Relaxed structures from a DFT study of an extra S atom in amorphous Ti37Al27C36

They can include metastable forms, forms that only their symmetry keeps from distorting, and reference structures, such as a clean host or a free molecule. Many lattices were held, and may come from another functional. Learned potentials proposed many of the starting structures, and made any amorphous part.

A cell of the glass with one added S atom (30 Al, 40 C, 1 S and 40 Ti atoms), relaxed in r2SCAN:
111
Lattice="11.2865 0.076 -0.1078 0.0751 11.1126 0.0638 -0.1044 0.0649 10.8659" pbc="T T T"
Ti 1.369 2.308 0.06
C 4.428 5.027 0.071
Ti 2.171 9.25 0.062
S 1.15 4.652 0.391
C 6.495 9.616 0.367
Ti 9.362 1.418 0.607
Al 3.204 6.697 0.581
Ti 6.443 0.521 0.721
Ti 10.083 4.494 0.662
Ti 6.656 5.006 0.673
C 10.037 10.606 0.699
Al 3.384 0.537 1.004
C 1.28 7.558 1.028
Ti 10.662 8.575 1.018
C 4.694 4.358 1.306
C 6.971 6.791 1.513
Al 7.556 8.628 1.703
Ti 4.568 9.207 1.851
Al 3.233 3.048 1.994
C 10.227 3.005 2.031
Ti 0.652 10.895 1.999
C 2.671 10.096 2.095
C 8.098 1.201 2.2
Al 8.75 6.174 2.213
Al 8.095 3.266 2.279
Ti 1.285 5.896 2.358
C 3.178 6.52 2.545
Ti 9.115 10.425 2.63
Al 0.833 2.76 2.83
C 10.961 9.278 2.941
Ti 1.833 8.422 3.034
Al 4.956 1.238 3.072
Ti 5.488 3.921 3.118
C 4.015 7.518 3.091
Ti 6.195 7.119 3.535
C 0.695 0.808 3.646
Ti 9.959 1.621 3.571
Ti 10.11 4.463 3.825
Al 10.597 7.595 3.94
Ti 2.717 11.078 4.044
Ti 7.425 1.418 4.151
C 8.927 6.429 4.165
C 1.112 6.602 4.235
Al 6.086 10.117 4.161
C 8.663 3.12 4.464
Ti 3.522 5.906 4.506
Al 3.25 3.046 4.575
C 5.711 5.412 4.609
C 8.995 10.97 4.584
Ti 11.126 10.182 4.795
Al 1.156 4.744 5.044
Ti 4.032 8.588 4.974
C 1.984 9.388 5.014
Ti 7.681 4.976 5.162
C 6.192 8.372 5.237
Al 0.802 1.729 5.363
Ti 8.232 8.342 5.504
C 4.502 10.464 5.613
C 2.711 1.483 5.735
C 10.488 8.267 5.934
Ti 4.877 1.269 5.976
Al 5.237 4.046 5.971
C 10.757 4.748 6.002
Ti 1.437 7.624 5.964
Al 9.767 6.399 6.089
C 3.581 7.088 6.288
Al 8.384 0.108 6.365
Ti 9.912 2.915 6.358
Ti 5.715 6.747 6.435
Ti 2.679 10.52 6.724
C 7.908 6.463 6.783
Al 7.225 2.661 6.924
Ti 5.993 9.661 6.938
Al 2.958 5.382 7.084
C 2.943 1.466 7.159
Al 11.185 0.498 7.301
C 8.043 9.562 7.432
Ti 10.024 9.229 7.721
Al 0.163 5.104 7.914
Al 1.333 2.717 8.02
Al 4.054 2.967 8.02
Ti 8.18 5.017 8.304
C 1.558 6.547 8.279
Ti 3.619 7.745 8.344
Al 7.504 7.778 8.28
Al 1.28 8.722 8.327
C 5.576 8.221 8.383
Al 9.043 1.263 8.568
Al 6 0.998 8.727
C 2.919 9.735 8.755
Al 5.325 5.162 8.993
Ti 2.768 0.703 9.173
Al 10.301 3.321 9.245
C 9.995 5.41 9.31
Ti 2.656 4.824 9.541
C 2.689 2.797 9.58
C 7.028 6.031 9.604
C 11.251 8.986 9.616
Ti 4.834 9.892 9.718
C 9.983 8.337 9.812
C 7.691 0.95 9.98
Al 7.379 2.969 10.039
Al 11.151 11.002 9.986
Ti 0.349 6.759 10.068
Ti 8.298 9.939 10.195
C 4.632 0.764 10.259
Ti 8.721 6.871 10.497
Ti 4.493 2.825 10.619
Ti 5.919 7.654 10.562
C 1.496 0.352 10.837
C 3.982 8.362 10.866

A cell of the glass after its guest was taken out (30 Al, 40 C and 40 Ti atoms), relaxed in r2SCAN:
110
Lattice="11.2865 0.076 -0.1078 0.0751 11.1126 0.0638 -0.1044 0.0649 10.8659" pbc="T T T"
C 1.539 0.364 -0.004
C 4.507 5.044 0.04
Ti 2.148 9.259 0.067
Ti 1.303 2.37 0.176
C 6.451 9.629 0.366
Ti 9.355 1.43 0.599
Ti 6.698 5.015 0.649
Al 3.189 6.682 0.558
Ti 6.416 0.543 0.71
Ti 10.147 4.536 0.672
C 10.015 10.608 0.699
Al 3.327 0.584 1.035
C 1.252 7.476 1.032
Ti 10.648 8.579 1.015
C 4.783 4.383 1.278
C 6.996 6.806 1.498
Al 7.521 8.656 1.708
Ti 4.535 9.204 1.836
C 10.306 2.993 1.966
Al 3.203 3.263 1.981
Ti 0.637 10.897 2.007
C 2.638 10.082 2.081
C 8.103 1.223 2.193
Ti 1.361 5.675 2.23
Al 8.765 6.187 2.212
Al 8.146 3.296 2.268
C 3.194 6.452 2.515
Ti 9.109 10.435 2.631
Al 0.858 2.784 2.884
C 10.954 9.263 2.934
Ti 1.806 8.342 2.981
Al 4.932 1.272 3.074
Ti 5.527 3.921 3.102
C 3.996 7.479 3.062
Ti 6.176 7.107 3.51
Ti 9.976 1.629 3.571
C 0.71 0.816 3.658
Ti 10.144 4.501 3.845
Al 10.616 7.572 3.925
Ti 2.708 11.051 4.041
Ti 7.441 1.441 4.149
C 1.112 6.519 4.127
Al 6.069 10.113 4.141
C 8.953 6.419 4.163
C 8.692 3.136 4.452
Ti 3.535 5.87 4.486
Al 3.288 3.014 4.582
C 5.722 5.396 4.607
C 9.02 10.992 4.579
Ti 11.113 10.163 4.81
Ti 4.02 8.569 4.946
C 1.978 9.351 4.996
Al 1.192 4.712 5.05
Ti 7.695 4.981 5.153
C 6.185 8.361 5.219
Al 0.813 1.694 5.393
Ti 8.22 8.318 5.489
C 4.494 10.446 5.618
C 2.719 1.479 5.776
Ti 1.45 7.579 5.902
C 10.508 8.252 5.923
Ti 4.877 1.251 5.988
Al 5.261 4.025 5.981
C 10.798 4.777 6.018
Al 9.777 6.401 6.091
C 3.577 7.071 6.267
Al 8.439 0.1 6.37
Ti 9.979 2.947 6.396
Ti 5.705 6.737 6.422
Ti 2.675 10.504 6.733
C 7.916 6.453 6.775
Al 7.261 2.662 6.94
Ti 5.997 9.652 6.927
Al 2.981 5.375 7.105
C 2.946 1.45 7.198
Al 11.18 0.457 7.304
C 8.04 9.548 7.405
Ti 10.016 9.204 7.717
Al 4.001 2.994 8.046
Al 0.16 5.132 7.95
Al 1.294 2.726 8.054
Ti 8.203 5.025 8.331
C 1.599 6.502 8.337
Ti 3.617 7.756 8.335
Al 7.502 7.768 8.271
Al 1.272 8.68 8.303
C 5.571 8.228 8.38
Al 9.066 1.28 8.588
Al 5.965 1.008 8.725
C 2.877 9.747 8.775
Al 5.327 5.163 8.986
Ti 2.715 0.723 9.197
Al 10.32 3.369 9.283
C 10.026 5.448 9.376
Ti 2.629 4.855 9.6
C 7.044 6.057 9.589
C 2.59 2.847 9.662
C -0.029 8.881 9.712
Ti 4.796 9.918 9.72
C 9.964 8.356 9.822
C 7.674 0.959 9.97
Al 7.331 2.963 9.995
Al 11.132 10.975 9.987
Ti 0.363 6.765 10.119
Ti 8.284 9.96 10.195
C 4.584 0.786 10.265
Ti 8.708 6.9 10.522
Ti 5.901 7.667 10.55
Ti 4.459 2.849 10.623
C 3.953 8.354 10.847

A cell of the glass after its guest was taken out (30 Al, 40 C and 40 Ti atoms), relaxed in r2SCAN:
110
Lattice="11.2865 0.076 -0.1078 0.0751 11.1126 0.0638 -0.1044 0.0649 10.8659" pbc="T T T"
C 1.56 0.412 0.017
C 4.135 8.352 0.03
C 1.074 4.714 0.134
Ti 2.196 9.285 0.072
Ti 1.392 2.624 0.188
C 6.534 9.629 0.377
Al 3.208 6.739 0.463
Ti 9.393 1.428 0.583
Ti 6.482 0.531 0.725
Ti 10.312 4.545 0.668
Ti 6.735 4.952 0.659
C 10.057 10.614 0.678
C 1.315 7.553 1.023
Ti 10.698 8.595 0.991
Al 3.321 0.642 1.062
C 5.021 4.108 1.36
C 7.02 6.773 1.488
Al 7.583 8.62 1.722
Ti 4.579 9.259 1.862
C 10.357 2.984 1.977
Al 3.322 3.325 2.03
Ti 0.673 10.918 1.992
Ti 1.392 5.743 2.132
C 2.684 10.114 2.092
C 8.139 1.217 2.175
Al 8.789 6.148 2.203
Al 8.237 3.294 2.267
C 3.278 6.458 2.441
Ti 9.156 10.428 2.614
Al 0.915 2.815 2.907
C 10.998 9.264 2.926
C 4.036 7.49 3.046
Ti 1.855 8.372 2.981
Al 4.964 1.225 3.11
Ti 5.646 3.834 3.24
Ti 10.015 1.625 3.55
Ti 6.209 7.099 3.511
C 0.746 0.834 3.647
Ti 10.17 4.494 3.851
Al 10.66 7.568 3.913
Ti 7.475 1.402 4.126
C 1.165 6.525 4.104
Ti 2.742 11.065 4.066
C 8.979 6.438 4.153
Al 6.113 10.108 4.153
C 8.691 3.128 4.441
Ti 3.566 5.869 4.45
Al 3.325 3.031 4.62
C 5.758 5.411 4.646
C 9.037 10.961 4.564
Ti 11.158 10.159 4.793
Ti 4.047 8.574 4.944
Al 1.204 4.725 5.026
C 2.006 9.36 5.006
Ti 7.731 5.002 5.163
C 6.212 8.369 5.213
Al 0.835 1.724 5.381
Ti 8.251 8.35 5.467
C 4.522 10.458 5.62
C 2.731 1.49 5.788
Ti 1.485 7.584 5.902
C 10.539 8.26 5.916
Ti 4.884 1.272 6.013
C 10.793 4.756 5.994
Al 5.285 4.071 6.065
Al 9.801 6.415 6.086
C 3.597 7.077 6.26
Al 8.46 0.102 6.355
Ti 9.94 2.916 6.357
Ti 5.726 6.76 6.425
C 7.932 6.471 6.771
Ti 2.707 10.509 6.761
Al 7.272 2.615 6.894
Ti 6.009 9.659 6.929
Al 2.965 5.375 7.075
C 2.947 1.457 7.214
Al 11.202 0.487 7.3
C 8.066 9.559 7.41
Ti 10.045 9.207 7.704
Al 0.151 5.114 7.918
Al 1.342 2.738 8.053
Al 4.025 3 8.086
Ti 8.155 5.017 8.286
C 1.574 6.53 8.268
Al 7.529 7.78 8.268
Al 1.294 8.664 8.323
Ti 3.633 7.716 8.383
C 5.59 8.195 8.387
Al 9.078 1.278 8.57
Al 5.979 1.012 8.75
C 2.902 9.739 8.779
Al 5.253 5.245 8.939
Ti 2.735 0.745 9.247
Al 10.31 3.354 9.274
C 9.964 5.434 9.295
C 2.699 2.851 9.646
Ti 2.442 4.853 9.554
C 6.993 5.985 9.622
C 11.252 8.98 9.592
Ti 4.834 9.916 9.715
C 10.002 8.317 9.811
C 7.716 0.927 9.967
Al 7.369 2.934 9.971
Al 11.187 11.007 9.978
Ti 0.383 6.691 10.141
Ti 8.318 9.951 10.197
C 4.617 0.766 10.33
Ti 8.729 6.863 10.486
Ti 5.972 7.709 10.565
Ti 4.537 2.838 10.685

A cell of the glass with one added S atom (30 Al, 40 C, 1 S and 40 Ti atoms), relaxed in r2SCAN:
111
Lattice="11.2865 0.076 -0.1078 0.0751 11.1126 0.0638 -0.1044 0.0649 10.8659" pbc="T T T"
C 1.632 0.369 0.012
C 0.939 4.587 0.046
C 4.585 4.999 0.013
C 4.202 8.269 0.027
Ti 1.365 2.493 0.143
Ti 2.298 9.225 0.094
C 6.544 9.653 0.414
Ti 6.673 5.054 0.518
Ti 10.051 4.446 0.639
Ti 9.459 1.454 0.692
C 10.131 10.611 0.728
Ti 6.519 0.545 0.794
Al 3.64 6.598 0.862
C 1.634 7.425 1.033
Ti 10.841 8.508 0.996
Al 3.391 0.604 1.075
C 10.304 6.423 1.414
C 7.017 6.826 1.457
Ti 0.996 5.722 1.738
Al 7.563 8.654 1.782
Ti 4.63 9.211 1.869
Al 3.125 3.175 2.003
Ti 0.732 10.904 1.994
C 10.242 3.038 2.143
C 2.751 10.095 2.11
C 8.151 1.176 2.273
Al 8.019 3.227 2.345
Al 8.516 5.904 2.293
Ti 9.221 10.392 2.599
C 4.277 6.195 2.709
Al 0.857 2.624 2.908
Ti 5.255 4.455 2.933
C 11.134 9.253 2.889
Al 5.032 1.55 3.038
Ti 1.891 8.448 3.006
C 4.048 7.506 3.194
Ti 6.223 7.131 3.614
Al 10.345 7.617 3.65
C 0.72 0.753 3.717
Ti 9.986 1.539 3.685
Ti 10.172 4.407 3.914
S 1.143 6.244 4.052
C 8.848 6.387 4.136
Ti 2.811 11.096 4.071
Ti 7.474 1.323 4.215
Al 5.928 10.206 4.186
Al 3.308 2.964 4.564
C 8.667 3.041 4.591
C 9.06 10.805 4.606
Ti 3.595 5.825 4.673
C 5.782 5.433 4.773
Ti 11.25 10.094 4.753
C 2.029 9.331 5.029
Ti 4.048 8.559 5.052
Ti 7.709 4.923 5.191
C 6.265 8.427 5.274
Ti 8.387 8.872 5.298
Al 0.863 1.59 5.466
Al 1.173 4.234 5.509
C 4.519 10.455 5.706
C 2.785 1.435 5.803
C 10.518 8.275 5.767
Al 5.265 4.021 6.045
C 10.658 4.856 6.037
Al 9.65 6.51 5.997
Ti 4.912 1.24 6.064
Ti 1.397 7.657 6.077
Al 8.709 0.168 6.412
C 3.607 7.067 6.383
Ti 10.05 2.912 6.465
Ti 5.783 6.782 6.493
Al 7.321 2.584 6.83
Ti 2.693 10.5 6.784
C 7.88 6.316 6.853
Ti 6.12 9.714 6.949
C 2.982 1.484 7.224
Al 2.958 5.396 7.258
C 8.179 9.577 7.361
Al -0.058 0.352 7.492
Ti 10.131 9.127 7.715
Al 0.13 5.188 7.894
Al 1.414 2.772 8.001
Al 4.103 2.982 8.108
Al 7.63 7.774 8.231
Ti 8.201 4.95 8.362
C 1.599 6.539 8.394
Ti 3.71 7.768 8.414
C 5.693 8.3 8.402
Al 1.356 8.713 8.405
Al 9.095 1.359 8.652
Al 6.053 1.076 8.802
C 2.975 9.763 8.829
Al 5.319 5.24 8.961
Ti 2.778 0.751 9.254
Al 10.458 3.354 9.286
C 9.987 5.42 9.323
C 7.099 6.075 9.609
C 2.709 2.864 9.654
Ti 2.566 4.862 9.81
C 10.001 8.365 9.821
C 0.049 8.857 9.815
Ti 4.889 9.962 9.755
C 7.757 0.965 10.045
Al 11.231 10.969 10.03
Ti 0.303 6.67 10.059
Al 7.441 2.957 10.169
C 4.667 0.819 10.344
Ti 8.406 9.97 10.325
Ti 6.039 7.755 10.533
Ti 8.793 6.856 10.589
Ti 4.528 2.907 10.709

A cell of the glass after its guest was taken out (30 Al, 40 C and 40 Ti atoms), relaxed in r2SCAN:
110
Lattice="11.2865 0.076 -0.1078 0.0751 11.1126 0.0638 -0.1044 0.0649 10.8659" pbc="T T T"
C 1.635 0.358 0.024
C 4.185 8.266 0.019
Ti 1.384 2.497 0.15
Ti 2.277 9.203 0.092
C 1.031 4.632 0.194
C 6.527 9.646 0.406
Ti 6.617 5.067 0.543
Ti 10.106 4.438 0.635
Ti 9.456 1.431 0.67
C 10.145 10.594 0.708
Ti 6.513 0.53 0.799
Al 3.607 6.614 0.887
Ti 10.869 8.471 1.023
Al 3.4 0.571 1.083
C 1.619 7.387 1.127
C 10.314 6.374 1.491
C 7.007 6.836 1.458
Al 7.54 8.667 1.786
Ti 1.014 5.681 1.949
Ti 4.61 9.192 1.868
Ti 0.725 10.903 1.99
C 10.144 3.021 2.144
Al 3.122 3.116 2.058
C 2.723 10.076 2.127
C 8.152 1.145 2.259
Al 7.958 3.19 2.27
Al 8.479 5.902 2.306
Ti 9.245 10.364 2.591
C 4.272 6.157 2.714
Al 0.774 2.692 2.863
C 11.118 9.224 2.91
Ti 5.263 4.409 2.996
Ti 1.896 8.454 3.023
Al 5.001 1.536 3.086
C 4.039 7.488 3.175
Ti 6.227 7.128 3.612
Al 10.535 7.435 3.643
C 0.715 0.777 3.697
Ti 9.966 1.541 3.689
Ti 10.064 4.402 3.837
C 8.815 6.433 4.144
Ti 2.793 11.107 4.077
Ti 7.465 1.246 4.182
Al 5.913 10.183 4.174
C 9.072 10.786 4.597
C 8.619 2.98 4.728
Al 3.272 3.081 4.667
Ti 3.636 5.858 4.668
C 5.776 5.437 4.801
Ti 11.239 10.085 4.768
Al 1.138 4.897 4.897
Ti 4.04 8.559 5.049
C 2.026 9.325 5.029
Ti 7.705 4.975 5.214
C 6.266 8.422 5.272
Ti 8.396 8.783 5.267
Al 0.866 1.703 5.41
C 4.518 10.45 5.727
C 2.764 1.477 5.796
C 10.558 8.248 5.778
C 10.77 4.906 5.952
Al 9.682 6.501 5.99
Ti 4.894 1.255 6.067
Al 5.287 4.043 6.119
Ti 1.409 7.611 6.062
Al 8.697 0.117 6.406
C 3.621 7.086 6.395
Ti 10.136 3.016 6.451
Ti 5.789 6.791 6.502
Al 7.406 2.562 6.632
Ti 2.706 10.501 6.778
C 7.918 6.309 6.872
Ti 6.136 9.702 6.939
C 2.953 1.481 7.225
Al 2.929 5.389 7.195
C 8.195 9.531 7.343
Al 11.21 0.493 7.375
Ti 10.137 9.126 7.722
Al 0.131 5.171 7.883
Al 1.405 2.76 8.03
Al 4.066 2.984 8.11
Al 7.645 7.758 8.247
Ti 8.203 4.933 8.393
C 1.596 6.487 8.392
Ti 3.733 7.788 8.408
C 5.705 8.293 8.402
Al 1.364 8.664 8.397
Al 9.003 1.435 8.585
Al 6.043 1.127 8.796
C 2.966 9.754 8.827
Al 5.329 5.237 8.942
Ti 2.778 0.743 9.263
Al 10.45 3.322 9.276
C 10.012 5.38 9.35
C 7.115 6.078 9.626
C 2.705 2.854 9.667
Ti 2.589 4.864 9.786
C 10.022 8.341 9.836
C 0.076 8.817 9.825
Ti 4.889 9.973 9.764
C 7.752 0.969 10.044
Al 11.244 10.947 10.005
Ti 0.348 6.615 10.136
Al 7.429 2.966 10.227
Ti 8.426 9.961 10.346
C 4.669 0.834 10.356
Ti 6.029 7.759 10.531
Ti 8.792 6.842 10.626
Ti 4.521 2.91 10.727
C 4.463 5.106 10.838

A cell of the glass after its guest was taken out (30 Al, 40 C and 40 Ti atoms), relaxed in r2SCAN:
110
Lattice="11.2865 0.076 -0.1078 0.0751 11.1126 0.0638 -0.1044 0.0649 10.8659" pbc="T T T"
C 1.652 0.387 0.073
C 4.632 5.073 0.075
Ti 2.271 9.246 0.089
Ti 1.438 2.53 0.202
C 1.19 4.706 0.276
Ti 6.778 4.97 0.402
C 6.514 9.565 0.438
Ti 10.222 4.46 0.642
Ti 9.43 1.407 0.688
Al 3.346 6.65 0.676
C 10.138 10.592 0.738
Ti 6.512 0.474 0.816
C 1.448 7.557 1.03
Ti 10.825 8.473 1.047
Al 3.427 0.602 1.152
C 10.296 6.378 1.503
C 6.798 6.659 1.632
Al 7.568 8.527 1.735
Ti 4.641 9.098 1.869
Ti 0.736 10.881 2.025
C 10.252 2.979 2.084
Al 3.184 3.25 2.1
Ti 1.169 5.769 2.077
C 2.776 10.063 2.139
C 8.137 1.137 2.277
Al 8.012 3.189 2.311
Al 8.465 5.881 2.29
Ti 5.127 5.222 2.426
C 3.193 6.288 2.646
Ti 9.196 10.335 2.622
Al 0.853 2.71 2.924
C 11.114 9.217 2.93
Ti 1.969 8.386 3.008
Al 5.094 1.748 3.102
C 4.069 7.412 3.138
Al 10.539 7.423 3.648
C 0.751 0.759 3.713
Ti 10.013 1.528 3.66
Ti 6.338 7.249 3.719
Ti 10.095 4.426 3.795
C 8.789 6.446 4.141
Ti 2.83 11.089 4.097
Ti 7.512 1.284 4.242
Al 5.931 10.208 4.167
C 8.656 3.034 4.553
C 5.728 5.462 4.634
Ti 3.614 5.87 4.64
C 9.093 10.785 4.619
Al 3.225 3.023 4.677
Ti 11.247 10.053 4.778
Al 1.126 4.882 4.951
Ti 4.052 8.557 5.049
C 2.045 9.309 5.035
Ti 7.668 4.946 5.155
C 6.273 8.467 5.346
Ti 8.39 8.754 5.348
Al 0.841 1.672 5.437
C 4.517 10.468 5.693
C 2.733 1.456 5.836
C 10.577 8.215 5.81
Al 5.266 4.016 5.921
C 10.744 4.837 5.964
Al 9.681 6.458 5.977
Ti 4.88 1.262 6.059
Ti 1.447 7.609 6.075
Al 8.678 0.123 6.422
Ti 10.01 2.964 6.383
C 3.639 7.068 6.39
Ti 5.777 6.781 6.522
Al 7.287 2.59 6.849
C 7.903 6.308 6.84
Ti 2.712 10.504 6.797
Ti 6.107 9.711 6.992
Al 2.943 5.372 7.177
C 2.982 1.479 7.256
C 8.181 9.548 7.41
Al -0.064 0.401 7.495
Ti 10.124 9.104 7.722
Al 0.156 5.153 7.881
Al 1.448 2.754 8.069
Al 4.129 2.989 8.116
Ti 8.257 4.934 8.345
Al 7.63 7.732 8.25
C 1.626 6.481 8.365
Ti 3.716 7.76 8.441
C 5.698 8.263 8.431
Al 1.372 8.68 8.39
Al 9.069 1.334 8.631
Al 6.035 1.013 8.815
C 2.984 9.761 8.827
Al 5.349 5.22 8.966
Ti 2.816 0.746 9.302
Al 10.463 3.3 9.256
C 10.079 5.362 9.355
C 7.182 6.08 9.604
C 2.759 2.841 9.685
Ti 2.64 4.833 9.744
C 10.08 8.317 9.841
C 0.051 8.892 9.769
Ti 4.907 9.916 9.793
C 7.753 0.9 10.047
Al 11.254 11.006 10.044
Al 7.411 2.889 10.085
Ti 0.457 6.619 10.187
C 4.679 0.79 10.403
Ti 8.409 9.9 10.353
Ti 8.904 6.814 10.555
Ti 5.981 7.641 10.559
Ti 4.553 2.898 10.777
C 4.044 8.324 10.857

A cell of the glass with one added S atom (30 Al, 40 C, 1 S and 40 Ti atoms), relaxed in r2SCAN:
111
Lattice="11.2547 -0.2421 0.0529 -0.2423 11.3193 0.2202 0.0517 0.2274 10.7646" pbc="T T T"
Ti 7.399 0.013 0.111
Ti 10.599 7.844 0.227
C 9.234 1.538 0.566
C 7.92 5.705 0.563
C 9.377 5.949 0.569
Ti -0.028 2.412 0.8
Ti 8.714 3.777 0.803
Al 4.196 4.56 0.765
Ti 9.884 10.726 0.758
Al 3.304 1.729 0.872
Al 11.059 4.969 1.034
Ti 5.821 8.641 1.083
C 8.81 8.938 1.084
Ti 6.165 2.192 1.204
Al 1.443 10.917 1.396
Al 3.045 8.777 1.72
C 5.861 10.553 1.773
C 0.127 0.672 1.984
Al 1.887 3.957 2.053
Ti 6.362 5.4 2.14
Al 1.509 6.779 2.118
Ti 8.55 7.077 2.109
C 6.627 0.398 2.226
C 9.631 9.038 2.258
C 7.522 3.347 2.358
C 6.7 7.637 2.718
Ti 7.549 9.753 2.847
Ti 8.812 1.349 2.909
Ti 4.127 10.936 2.866
C 10.945 1.311 3.062
Ti 4.256 3.055 3.11
C 6.354 3.364 3.18
Al 3.662 5.679 3.312
Ti 1.806 1.412 3.382
Al 10.803 7.803 3.432
Al 4.902 7.992 3.498
Ti 10.273 10.468 3.735
Al 11.082 5.157 3.76
C 4 1.17 3.948
C 9.411 6.379 3.891
Ti 8.536 4.27 3.972
Al 1.628 9.901 4.126
Ti 6.378 1.302 4.203
C 8.293 10.819 4.491
C 3.234 0.103 4.557
Ti 7.19 6.925 4.691
C 8.636 2.301 4.818
Ti 10.815 2.325 4.872
C 3.94 4.305 4.885
Al 1.998 4.216 4.955
Ti 5.972 4.299 5.018
C 1.602 2.312 5.275
C 8.721 9.722 5.333
Al 1.689 7.237 5.361
C 5.407 8.189 5.356
Ti 6.569 9.845 5.612
C 7.763 5.13 5.723
Ti 3.802 9.608 5.683
Ti 3.627 2.079 5.771
Ti 4.36 6.497 5.801
Al 9.425 6.356 5.922
Al 10.619 8.988 5.868
Ti 1.462 0.389 6.102
C 6.032 0.306 6.16
Ti 8.811 0.551 6.156
Al -0.073 4.952 6.395
C 6.261 7.746 6.44
Al 6.195 2.237 6.694
Ti 8.607 3.464 6.707
C 10.66 1.37 6.787
Al 1.516 9.302 7.077
C 5.131 10.505 7.08
Al 4.358 4.265 7.181
Ti 8.373 8.571 7.268
Ti 1.193 2.78 7.379
Ti 6.774 5.848 7.41
C 2.833 1.291 7.568
Al 2.079 5.396 7.604
C 0.103 0.924 7.723
C 7.881 1.794 7.701
Ti -0.013 7.399 7.854
Al 3.139 7.625 7.971
Al 3.387 10.8 8.069
C 8.54 10.437 8.252
C 8.025 4.603 8.421
Ti 5.608 8.642 8.362
Ti 6.581 11.324 8.461
Ti 10.606 10.063 8.747
C 7.285 7.456 8.784
Al 4.146 2.051 8.866
C 9.125 4.02 8.974
Ti 9.711 1.751 9.078
C 9.891 8.123 9.065
Ti 7.003 2.809 9.192
Al 11.048 4.364 9.152
Ti 1.552 0.898 9.275
Ti 8.918 6.276 9.309
S 5.252 4.617 9.368
C 0.488 2.764 9.519
C 8.802 11.033 9.55
C 5.681 1.317 9.908
Ti 8.085 9.093 9.939
Al 1.919 9.376 9.883
Al 2.163 3.756 10.002
C 6.162 9.903 10.001
Al 1.639 6.518 10.063
Al 6.372 6.521 10.264
Al 3.953 7.597 10.507
C 0.38 10.419 10.586
C 8.099 2.227 10.741
Ti 4.397 10.914 10.694

A cell of the glass after its guest was taken out (30 Al, 40 C and 40 Ti atoms), relaxed in r2SCAN:
110
Lattice="11.2547 -0.2421 0.0529 -0.2423 11.3193 0.2202 0.0517 0.2274 10.7646" pbc="T T T"
Ti 7.397 -0.019 0.125
Ti 10.601 7.872 0.238
Al 4.373 4.273 0.47
C 7.915 5.75 0.535
C 9.225 1.546 0.561
C 9.365 5.982 0.573
Ti 8.699 3.779 0.73
Ti -0.027 2.426 0.77
Ti 9.882 10.736 0.754
Al 3.25 1.681 0.896
Al 11.043 4.969 1.017
Ti 5.817 8.619 1.061
C 8.781 8.954 1.089
Ti 6.162 2.166 1.194
Al 1.415 10.883 1.436
Al 3.068 8.74 1.637
C 5.836 10.515 1.78
Al 1.956 3.987 1.936
C 0.099 0.693 1.986
Ti 6.346 5.359 2.009
Al 1.505 6.769 2.094
Ti 8.521 7.085 2.112
C 6.604 0.357 2.229
C 7.527 3.343 2.328
C 9.62 9.044 2.255
C 6.651 7.612 2.707
Ti 8.81 1.356 2.892
Ti 7.524 9.745 2.871
Ti 4.106 10.923 2.92
C 10.941 1.337 3.067
Ti 4.262 3.042 3.072
C 6.365 3.363 3.166
Al 3.731 5.669 3.188
Ti 1.801 1.44 3.395
Al 10.796 7.804 3.425
Al 4.871 8.007 3.52
Al 11.037 5.144 3.719
Ti 10.268 10.475 3.726
Ti 8.504 4.245 3.947
C 9.388 6.39 3.889
C 4.011 1.19 4.028
Al 1.625 9.913 4.143
Ti 6.375 1.284 4.205
C 8.279 10.839 4.486
C 3.237 0.122 4.611
Ti 7.126 6.885 4.658
C 8.62 2.308 4.831
Al 1.985 4.278 4.847
C 3.934 4.325 4.765
Ti 10.785 2.343 4.877
Ti 5.95 4.285 5.015
C 1.59 2.373 5.273
C 8.705 9.751 5.332
Al 1.693 7.256 5.413
C 5.338 8.111 5.403
Ti 6.525 9.817 5.588
C 7.769 5.084 5.703
Ti 3.77 9.549 5.726
Ti 3.607 2.295 5.763
Ti 4.325 6.345 5.864
Al 9.415 6.37 5.899
Al 10.633 8.992 5.861
Ti 1.511 0.424 6.106
C 6.112 0.3 6.168
Ti 8.753 0.581 6.159
Al -0.039 5.007 6.372
C 6.283 7.736 6.425
Al 6.195 2.243 6.705
C 10.628 1.356 6.773
Ti 8.657 3.522 6.767
Al 1.519 9.342 7.13
C 5.131 10.509 7.068
Ti 8.387 8.598 7.259
Ti 1.085 2.791 7.355
Ti 6.906 5.916 7.366
C 2.883 1.436 7.587
Al 2.176 5.316 7.573
C 0.094 0.912 7.705
C 7.871 1.835 7.723
Ti -0.006 7.407 7.846
Al 4.724 4.529 8.008
Al 3.104 7.61 8.019
Al 3.404 10.902 8.036
C 8.523 10.445 8.256
Ti 5.621 8.561 8.374
C 7.968 4.635 8.502
Ti 6.548 11.332 8.464
C 7.319 7.468 8.806
Ti 10.614 10.089 8.764
Al 4.187 2.124 8.966
Ti 9.669 1.753 9.073
C 9.061 4.021 9.072
Al 11.015 4.373 9.1
C 9.902 8.149 9.065
Ti 6.946 2.845 9.206
Ti 1.567 0.937 9.263
Ti 8.968 6.3 9.308
C 0.482 2.789 9.497
C 8.792 11.037 9.55
C 5.717 1.269 9.917
Al 2.176 3.803 9.943
Ti 8.082 9.093 9.929
Al 1.958 9.403 9.902
Al 6.373 6.149 10.038
Al 1.582 6.551 10.042
C 6.132 9.859 9.989
Al 4.034 7.265 10.587
C 0.387 10.439 10.585
Ti 4.4 10.948 10.717
C 8.062 2.192 10.763
